TlFr3As (space group Cmcm, orthorhombic)
functional: r2SCAN+rVV10
(ρλ)_max (worst transport axis): 86.3 ×10⁻¹⁶ Ω m²